Calculations on a surface Ga atom (bonded to 4 O, and to F of the adsorbate; 1.9 Å below the adsorbate-free surface's top heavy atom) beside reacted CF2 (split into CF (on Ga and O) and F (on Ga and Zn)) on pristine surface of amorphous InGaZnO4 (coverage 0.86 per nm²) with HSE06 ΔSCF on r2SCAN+rVV10 geometries (remark: its lab check passed, but had no case like this; one small patch, and a learned potential made the glass; its calibration, in a metal, may not carry over; other products may be lower) yield a core-level Ga 2p3/2 binding energy (from the vacuum level of the adsorbate-free surface, calibrated to one measured line) of 1123.93 eV.